{"compound": "amorphous InGaZnO4 of low density (5.53 g/cm³)", "system": "O atom (bonded to 4 In; 3.03 Å from the defect) at an O vacancy holding one H (charge +1; as H on metal; the missing O was bonded to 2 In and 1 Ga; nearest metals Ga at 2.0 Å, In at 2.1 Å, In at 2.7 Å, Ga at 3.0 Å and Zn at 3.3 Å)", "method": "HSE06 on r2SCAN geometries", "remark": "such values missed their lab check; a learned potential made the glass", "NQCC C_Q for ¹⁷O [MHz]": -2.24}
{"compound": "low quartz (silica)", "system": "F–F defect pair (F_i–F_i), charge -1, spin 1/2, about C1 symmetry, nucleus: F with 1 Si at 1.70 Å, part of the defect, 2.46 Å from the atom with the most spin", "method": "hybrid DFT (HSE06)", "remark": "this charge is never the stable one; HSE06, which gave the structure, may spread the hole too far; in a test radical the isotropic part was over 25% off the all-electron value", "¹⁹F isotropic hfc constant [MHz]": -21.3, "anisotropic ¹⁹F hyperfine constant b (A∥ = a + 2b) [MHz]": 6.02}